DFT results

[transition-state theory on optB88-vdW//r2SCAN+rVV10 (no better than guessing on published processes)] clean (001) surface of C54-phase TiSi2 compared with an amorphous SiO2 surface bearing 4.1 OH/nm², initial uptake of tricarbonyl(trimethylenemethane)ruthenium after the inhibitor butylphosphonic acid (100 Pa; a full layer wherever it stays), at 10 Pa precursor (remark: r2SCAN+rVV10 missed its lab check on sticking probabilities; first steps on ideal surfaces, not a film's selectivity; one patch of a glass that a learned potential made; the reference surface relaxed to a lower form; the slab has a lower form; this approach missed its lab check on selectivity; uptake on SiO2 may be too high; uptake on TiSi2(001) may be too low): log10 of the uptake rate on TiSi2(001) over that on SiO2 (150 °C) = -4.3, log10 of the uptake rate on TiSi2(001) over that on SiO2 (250 °C) = -3.6